DFT results

## AgBiMo2O8 in C2/m
r2SCAN+rVV10 results
enthalpy of formation: -1.8 eV atom⁻¹